First-principles data

When orthorhombic HMnOI (Pmc2_1) (-3% biaxial strain in the (010) plane) is calculated with HSE, the calculated VBM–CBM gap is 2.2 eV.

We ran r²SCAN on tetragonal CO2 (P4_2/mnm) (at 0.5 GPa) and found that its calculated minimum vertical band gap is 7.660 eV.

We ran GGA-PBEsol on orthorhombic Mn5NiCo6 intermetallic (Cmmm) and found that its V/N is 11 Å3/atom.

When tetragonal aluminum hafnium niobium oxide AlHf2NbO8 (I-4m2) (-2.4% biaxial strain in the (001) plane) is calculated with HLE17, the optical absorption threshold at 10 per micron is 4.157 eV, the reflectance (589 nm) is 13.30 %, the index of refraction at 589 nm is 2.148, the extinction coefficient k at 589 nm is 0.000, the index of refraction at 193 nm is 2.541 and the extinction coefficient k at 193 nm is 0.996.

When tetragonal Co5Pt4 intermetallic (I4/mmm) is calculated with WC, the net magnetization is 1.2 μ_B/atom.

When orthorhombic Pt5Ni7 intermetallic (C222) is calculated with EV93, the calculated VBM–CBM gap is 0.0 eV.

As measured, NbO2 (P42/mnm) has a formation enthalpy of -797 kJ/mol (rutile type). When rutile NbO2 (P42/mnm) is calculated with SevenNet-0 (machine-learned potential), the formation energy is -2.4 eV atom⁻¹.

We ran GGA-PBEsol on orthorhombic Ba2VO3H (Immm) (at 3 GPa) (remark: doubtful: it relaxed to a cell whose proportions differ from the given one's by over 8%) and found that its maximum local spin moment is 1.243 μB.

When C24H16F4I2N2 (P-1) (+2.4% uniaxial strain along [010]) is calculated with rVV10, the first-shell C bond distance (max.) is 1.511 angstrom and the average Poisson strain is -0.930 %.

We ran HSE on monoclinic cesium calcium zinc sulfide Cs2CaZn2S4 (C2/m) (+1% uniaxial strain along [010]) and found that its calculated minimum vertical band gap is 3.597 eV, its harmonic mean of the directional hole effective masses is 0.863 m_e, its energy relative to the unstrained structure is 0.493 meV/atom and its σ_uniaxial (tensile > 0) is 0.580 GPa.

We ran revTPSS on orthorhombic gold bismuth oxide Au3BiO6 (Cmmm) and found that its D(E) averaged from about 0.2 eV below to about 0.2 eV above E_F is 0.489 states/eV per atom.

We ran r2SCAN+rVV10 on C8H10N2O6 (P1) (at 1.5 GPa) and found that its calculated VBM–CBM gap is 3.0 eV.

When orthorhombic strontium calcium oxide Sr3CaO4 (Cmmm) is calculated with rigid-ion Morse (force field) (remark: without LO-TO splitting), the ω_max(Γ) is 503 cm⁻¹.

When hexagonal Zr2Ir2SnAl intermetallic (P-6m2) is calculated with LDA, the D(E) averaged from about 0.2 eV below to about 0.2 eV above E_F is 0.638 states/eV per atom.

We ran MACE-MPA-0 (machine-learned potential) on cubic V2CrMn intermetallic (Fm-3m) and found that its V/N is 12 Å3/atom.

When hexagonal NaPuCO5 (P6_3/mmc) (+3.6% biaxial strain in the (11-20) plane, other dimensions held) is calculated with PBE0, the calculated VBM–CBM gap is 5.2 eV.

We ran r2SCAN+D3(BJ) on monoclinic W2SeTe3 (Pm) (+2.25% biaxial strain in the (001) plane) and found that its lattice constant a is 6.397 angstrom, its b-axis lattice constant is 3.508 angstrom, its c lattice constant is 6.860 angstrom, its ρ is 8.948 g/cm3, its ⟨d_NN⟩ is 2.661 angstrom and its minimum first-shell distance around W is 2.522 angstrom.

When BaIrRhO6 (P312) (at 4 GPa) is calculated with GGA-PBEsol (remark: doubtful: the average over energy may be far from the value at the Fermi level itself, and can even change the other way), the D(E) averaged from about 0.2 eV below to about 0.2 eV above E_F is 0.640 states/eV per atom.

When triclinic C50H56F4N4O2 (P-1) is calculated with HSE06+D3(BJ) (remark: doubtful: the cell isn't fully relaxed), the V/N is 9 Å3/atom.

We ran LDA on monoclinic Ga3PAs2 (C2/m) (C2/m order with 50% unlike pairs) and found that its calculated VBM–CBM gap is 0.0 eV.

We ran LDA on tetragonal S (P4_2/mnm) (at 4 GPa) (remark: doubtful) and found that its D(E) averaged from about 0.2 eV below to about 0.2 eV above E_F is 0.477 states/eV per atom and its average Fermi velocity is 6.397 10⁵ m/s.

We ran r²SCAN on monoclinic hafnium aluminum fluoride HfAl2F8 (C2/m) (+2% biaxial strain in the (010) plane) and found that its harmonic mean of the directional hole effective masses is 2.178 m_e, its energy relative to the unstrained structure is 4.572 meV/atom and its ⟨σ_∥⟩ (tension positive) is 3.228 GPa.

When tetragonal MnFe4Ni15 intermetallic (P4/mmm) is calculated with r²SCAN, the net magnetization is 1.3 μ_B/atom.

When hexagonal MoPt5 intermetallic (P-62m) is calculated with EAM (force field), the elastic stiffness coefficient c44 is 31.91 GPa, the Poisson's ratio ν_H in the Hill approximation is 0.404, the longitudinal sound speed in the polycrystalline material is 3.986 km/s, the speed of sound (shear waves, polycrystal) is 1.603 km/s and the Debye temperature from elastic constants is 217.4 K.